{"formula": "CsMn2F6", "sg": "Imma", "xc": "r2SCAN+U", "calculated minimum direct energy gap [eV]": 0.24}